First-principles data

PBEsol ΔSCF on r2SCAN+rVV10 geometries gives a Hf atom (in C4H13HfN2O; bonded to 2 N and O, and to 2 O of the surface) of the adsorbed product of the step O-Hf(NMe2)3* + H2O → O-Hf(NMe2)2(OH)* + HNMe2 (earlier: Hf(NMe2)4 binds at O-H and loses NMe2 as HNMe2) on a-HfO₂ (6.7 OH/nm²) (coverage = 0.84/nm2) (remark: not checked against measurements; one small patch, and a learned potential made the glass; the product may have lower forms; less sure for a transition metal in a compound) a Hf 4f7/2 core-level shift referenced to Hf bound to 4 N in gaseous TDMAH of 0.07 eV.
r2SCAN+rVV10//rev-vdW-DF2 gives AlH(CH3) adsorbed on Al/Sc-terminated Al3Sc(111) precovered with 8.6 CH3 per nm² (1.16 nm² cell) (remark: the same calculation in rev-vdW-DF2 missed its lab check on clean surfaces; the layer rearranges into a higher form than its reference, and a lower one may exist; an adsorbed state may be short-lived) a shift in adsorption energy vs. the clean surface (positive if weaker) of 1.68 eV.
harmonic transition-state theory on optB88-vdW//rev-vdW-DF2 gives the reaction RhCp(CO)2* → Rh(cyclo[CCHCHCHCH])(CO)2* + H* on Al/Rh-terminated RhAl(110) (remark: the same calculation in rev-vdW-DF2 missed its lab check on barriers; an adsorbate's ring lies on the surface, and has nearly left its metal) a log10 of the reverse rate coefficient in s⁻¹ per surface site at 300 °C, for unit coverages of the reacting species of 4.6.
HSE06 (partly with r2SCAN force constants) + T-matrix and Boltzmann transport predicts that arsenic incorporated on the silicon sublattice in β-Si₃N₄ (charge state -3, off-site As (interstitial–vacancy-like), free-carrier scattering neglected, directionally averaged) (remark: the same calculation in r2SCAN missed its lab check on dopants that give free carriers; the defect's scattering is probably a little low; rough, as it's largely extrapolated to long waves; this method makes the pure crystal's conductivity far too high) has a phonon heat conductivity for 1 × 10²¹ defects per cubic centimeter at 300 K of 23.3 W/mK.
r2SCAN + T-matrix and Boltzmann transport predicts that interstitial F in α-Ga2O3 (R-3c) (charge -1, no free-carrier scattering, averaged over directions) (remark: this method missed its lab check on dopants that give free carriers; the defect's scattering is probably a little low) has a defect concentration nd that lowers κL by 10% at 300 K of 1.5e+20 per cm³.
HSE06 predicts that a complex of vanadium incorporated on the silicon sublattice and phosphorus incorporated on the carbon sublattice in 4H-SiC (P6₃mc) (minimum-energy configuration at every charge state) (remark: not checked against measurements) has a shift of the defect formation energy on -1.5% hydrostatic volume change, q = +2, Fermi level pinned at the valence band maximum of 250 meV, a shift of the defect formation energy on +1.5% hydrostatic volume change, q = +2, Fermi level pinned at the valence band maximum of -243 meV, a ΔE_form (-2% biaxial strain, (001) plane, q = +2, EF at VBM) of 1058 meV, a ΔE_form (+2% biaxial strain, (001) plane, q = +2, EF at VBM) of -658 meV, a ΔE_form (-1% strain, uniaxial stress ∥ [100], q = +2, EF at VBM, most stable orientation) of 305 meV and a ΔE_form (+1% strain, uniaxial stress ∥ [100], q = +2, EF at VBM, most stable orientation) of -102 meV.
r2SCAN+rVV10 predicts that a loss peak (mostly the umbrella of CH3 bonded to Si) in the infrared difference spectrum (after less before, reacting groups only, field normal to the surface, 20 cm-1 line width) of the step O-H* + O-SiMe2(NMe2)* → (O)2SiMe2* + HNMe2 (earlier: SiMe2(NMe2)2 binds at O-H and loses NMe2 as HNMe2) on hydroxyl-covered (0001) face of alpha-Al₂O₃ with 15.3 bridged OH groups/nm² (simulation cell of 1.4 nm²) (remark: not checked against measurements; the product may have lower forms) has a lost infrared intensity, normalised to one cell and quoted for a single line of matching height of 10 km/mol.
PBEsol on r2SCAN geometries gives an extra In atom in amorphous Ta4N5 (relaxed from the largest voids, mean over sites) (remark: the same calculation in r2SCAN missed its lab check; a learned potential made the glass; other atoms move most in some hops; single hops understate the barrier to diffusion) a single-hop diffusion barrier, easiest hop of 1.54 eV.
r2SCAN predicts that a C vacancy near the interface of nitrided SiO₂ on the polar faces of 4H-SiC (6.4 Å into the 4H-SiC from interface 1, the Si face, (0001), of 4H-SiC against nitrided SiO2, at a site bonded to 4 Si) (remark: one site in one model; the same calculation in HSE06 missed its lab check) has a +2/+1 CTL referenced to the 4H-SiC VBM of 1.03 eV, a +1/0 CTL referenced to the 4H-SiC VBM of 1.24 eV, a 0/-1 CTL referenced to the 4H-SiC VBM of 2.28 eV and a -1/-2 CTL referenced to the 4H-SiC VBM of 2.44 eV.
transition-state theory with Eckart tunneling on PBE0-D3(BJ)//ωB97X-D3(BJ) predicts that the gas-phase ligand exchange SiH2I2 + SnCl4 → SiHClI2 + SnHCl3 (remark: not checked against measurements) has a log10 of the bimolecular rate constant in cm³/(molecule·s) at 100 °C (high-pressure limit) of -30.4, a log10 of the bimolecular rate constant in cm³/(molecule·s) at 200 °C (high-pressure limit) of -27.3, a log10 of the bimolecular rate constant in cm³/(molecule·s) at 300 °C (high-pressure limit) of -25.3 and a log10 of the bimolecular rate constant in cm³/(molecule·s) at 400 °C (high-pressure limit) of -23.8.
ωB97M-V//ωB97X-D3(BJ) predicts that the gas-phase dissociation TeH(NHtBu)⁻ (in loosely held pieces) → Te(NHtBu) + H⁻ (remark: not checked against measurements) has a dissociation energy at 0 K of 2.27 eV.
HSE06 predicts that Heᵢ migration in zircon-type ZrSiO₄ (path: the lowest for long-range travel along one line, charge 0) (remark: not checked against measurements) has a migration energy of 0.05 eV, a migration volume (positive if pressure raises the barrier) of 0.3 Å^3, a strain derivative of the migration barrier for biaxial strain in the (001) plane (tensile positive) of -10 meV/% and a dE_m/dε (uniaxial stress ∥ [100], tensile ε > 0) of -5 meV/%.